With r2SCAN, we obtain for the F_O-La_Al complex in alpha-aluminum(III) oxide (R-3c) (net charge -1 e) (remark: such values missed their lab check, which had only other elements) an initial-state Al 2p core-level binding energy shift relative to the pristine crystal for an atom 2.0 Å from the defect center of -0.14 eV, an initial-state Al 2p core-level binding energy shift relative to the pristine crystal for an atom 2.3 Å from the defect center of -0.36 eV, an initial-state Al 2p core-level binding energy shift relative to the pristine crystal for an atom 2.5 Å from the defect center of -1.18 eV and an initial-state Al 2p core-level binding energy shift relative to the pristine crystal for an atom 2.9 Å from the defect center of -0.01 eV.
Calculations on atomic H adsorbed on Ru(10-15) precovered with 1.8 (Cp) per nm² (1.69 nm² cell) with r²SCAN+rVV10//rev-vdW-DF2 (remark: the same calculation in rev-vdW-DF2 missed its lab check on clean surfaces; the clean surface's cell may differ in width) yield a ΔE_ads relative to the clean surface (positive = weaker adsorption) of 0.00 eV.